Simulation summary

When K3WN3 in Cmcm is calculated with r²SCAN, the electron mass (along c) is 0.22 m_e, the electron mass (along a) is 2.3 m_e and the electron mass (along b) is 2.5 m_e.
We ran r2SCAN+rVV10 on BaBi2LaSe6 in P21/c, no. 14 and found that its electron mass (at 17° from the normal to the bc plane) is 0.14 m_e, its electron mass (at 17° from c) is 0.67 m_e and its electron mass (along b) is 30 m_e.
When Bi2SeTe2 in P21/m, no. 11 is calculated with r2SCAN+rVV10, the electron mass (at 2° from a) is 0.063 m_e, the electron mass (along b) is 0.89 m_e and the electron mass (at 2° from the normal to the ab plane) is 2.3 m_e.
When C16H22O2 in P-1, no. 2 is calculated with r2SCAN+rVV10, the electron mass (along b) is 3.4 m_e and the electron mass (at 10° from the normal to the ab plane) is 26 m_e.